| Crystal | Space group | System | Method | Remark | Result | lab value |
|---|---|---|---|---|---|---|
| GeN4Si2 | Cc, monoclinic | substitutional Al impurity at the Si site (site 2 of 2), on 1 of 8 sublattice sites | PBE | - | net spin moment of the cell 1 μB; largest spin moment on one atom 0.137 μB | - |
| YNi2B2C | I4/mmm | (100) surface, 7.1 Å film | PET-OMat-S (machine-learned potential) | - | surface energy 2.0 J/m² | - |
| CaO2Zn | Cmmm, orthorhombic | - | MACE-MPA-0 (machine-learned potential) | - | volume 16 Å³ per atom | - |
| ordered ZnS0.6Se0.4 | R3m, rhombohedral | - | LDA | - | lattice constant a 3.817 Å; lattice constant c 46.91 Å; density 4.891 g/cm³; mean distance to the nearest neighbour 2.322 Å; shortest distance between two atoms 2.292 Å | - |
| Al5CuO8 | Pmna, orthorhombic | - | PBE+U | - | mean electron mass 0.37 electron masses | - |
| ordered In0.5Al0.5P | R3m, rhombohedral | neutral Al vacancy defect (site 3 of 4), pure-element reservoirs, 48-atom supercell | PBE | - | defect formation energy 4.9 eV | - |
| MgO3Si | Imm2, orthorhombic | substitutional Al impurity at the Si site (site 1 of 2), x_Al = 16.7% | MS2 | - | largest spin moment on one atom 0.105 μB | - |
| HfSeTe | P3m1 | sheet, 2 layers | PBE+D3(BJ) | doubtful | work function 4.8 eV | - |
| Mo2N3Zr | Cmc2_1, orthorhombic | (010) facet, film thickness 22.5 Å | BLYP | - | work function 3.3 eV | - |
| rutile O2V | P4_2/mnm, tetragonal | (100) facet, film thickness 11.3 Å | r2SCAN | - | density of states within about 0.2 eV of the Fermi level 0.340 states/eV per atom; spin polarisation near the Fermi level 100 %; largest spin moment on one atom 1.385 μB | - |
| Zr3CN2 | P-3m1 | (10-10) surface, 11.3 Å film | PBEsol | - | density of states within about 0.2 eV of the Fermi level 0.329 states/eV per atom | - |
| wurtzite Si0.5Ge0.5 | P6_3mc, hexagonal | (11-20) facet, H-terminated 7.9 Å slab | PBEsol | - | ionization potential 4.8 eV | - |
| CaCdO6Sn2 | R3, rhombohedral | - | MACE-MPA-0+D3(BJ) (machine-learned potential) | - | volume 13 Å³ per atom | - |
| Na3AlGeSe | Ima2 | - | HSE06@PBE | - | calculated smallest direct gap 1.235 eV | - |
| Hf2SSe2Te3Zr | Cm, monoclinic | - | r²SCAN+rVV10 | doubtful: it includes the strain energy of another functional's geometry | energy of formation -1.3 eV per atom | - |
| GeSiW | I4mm, tetragonal | substitutional Al impurity at the Si site, on 1 of 9 sublattice sites | PBE | - | substitution energy -0.1 eV | - |
| LaN | Fm-3m, cubic | - | HSE06 | - | calculated band gap 0.5 eV | - |
| Hf5N6Zr | P31m, trigonal | neutral N vacancy defect, 36 atoms/cell | r2SCAN | - | density of states within about 0.4 eV of the Fermi level 0.263 states/eV per atom | - |
| Mo3Te8V | Pm, monoclinic | - | PET-MAD-S 1.6 (machine-learned potential) | doubtful: it includes the strain energy of another functional's geometry | energy of formation -0.3 eV per atom | - |
| Pd3Ti2 | Cmcm, orthorhombic | - | rev-vdW-DF2 | - | calculated band gap 0.0 eV | - |
| Cd2Mg2S3Se | Cmmm, orthorhombic | neutral O interstitial defect, 32-atom supercell at -1% (010) epitaxial strain ({001} in tetragonal indexing), pure-element chemical potentials | MACE-MPA-0 (machine-learned potential) | - | defect formation energy -1.0 eV | - |
| GeMg4N8Si2Sn | P1, triclinic | - | PBEsol | - | mean electron mass 0.29 electron masses | - |
| Ag | - | (001) facet, film thickness 8.1 Å | PBEsol | - | surface energy 1.1 J/m² | Ag (Fm-3m): mean surface energy 1.14 J/m² (crystal-vapor) |
| GeRh | - | (100)-oriented slab, ca. 9 Å thick, outermost germanium exchanged for arsenic | PBE | - | work function 4.8 eV | - |